First-principles data

- CuAg3Si2Se6 (P1): DFT (PBEsol) DOS within ~0.4 eV of E_F 0.157 states/eV per atom, energy of mixing ΔE_mix (reference states: Cu2SiSe3 and Ag2SiSe3, both in space group Cm) 4.981 meV/atom
- Y2Au3Ga4Al (C222): MS1 DOS within ~0.4 eV of E_F 0.344 states/eV per atom
- tetragonal ScIrAu2 (P4/mmm), neutral H interstitial, simulation box of 32 atoms: hybrid DFT (HSE06) DOS within ~0.4 eV of E_F 0.145 states/eV per atom
- tetragonal PdNiZn5 (P4/mmm), neutral native Zn interstitial, simulation box of 28 atoms: hybrid DFT (HSE06) DOS within ~0.4 eV of E_F 0.265 states/eV per atom
- hexagonal Nb4AuZnC2 (P-6m2), neutral native C interstitial, simulation box of 32 atoms: DFT (PBEsol) DOS within ~0.4 eV of E_F 0.428 states/eV per atom
- tetragonal TiAu2Sn (P4/mmm), neutral Ti-site vacancy, simulation box of 32 atoms: AM05 DOS within ~0.4 eV of E_F 0.695 states/eV per atom
- tetragonal Zn3GaO4 (I-42m), substitutional Pb on the Ga site, substituted fraction x = 1/4: hybrid DFT (HSE06) DOS within ~0.4 eV of E_F 0.074 states/eV per atom
- orthorhombic Au2Ag7Sn3 (Amm2), substitutional Li on the Au site, substituted fraction x = 1/6: HISS (remark: doubtful) DOS within ~0.4 eV of E_F 0.261 states/eV per atom